First-principles data

At the a mean-field microkinetic model on r2SCAN+rVV10//rev-vdW-DF2 (worse than guessing on published processes) level, three-step thermal Ru ALD (Ru(DMBD)(CO)3 → O3 → H2) on Ru(0001) (doses: 10 Pa for 2 s then 100 Pa for 10 s then 100 Pa for 10 s, with 5 s purges, dmbd: 2,3-dimethylbutadiene) (remark: this model missed its lab check; the model has no sink for the precursor's carbon, so any that stays limits growth; no growth of Ru, with solid RuO2 favoured; that may be false, as this functional puts deposition too far uphill) shows a net Ru GPC at 100 °C of 0.00 atoms/nm².